an intermediate of the gas-phase reaction Hf(CH3O)3Cp + cyclo[NHSiH2NHSiH2] → Hf(NHSiH2NHSiH2OCH3)(CH3O)2Cp (singlet, with both the old and the new bonds, off the path; second reactant: a molecular model of a silazane ring of two Si; surface modeled: silicon nitride) was studied in ωB97X-D3(BJ), where its length of the Hf–O bond that is cleaved in the reaction equals 2.25 Å, its Mayer bond order of the Hf–O bond broken in the reaction equals 0.34, its length of the Si–N bond that is cleaved in the reaction equals 2.10 Å, its Mayer bond order of the Si–N bond broken in the reaction equals 0.55, its distance between the Hf and N atoms that become bonded in the reaction equals 2.21 Å and its Mayer bond order of the Hf–N bond formed in the reaction equals 0.62.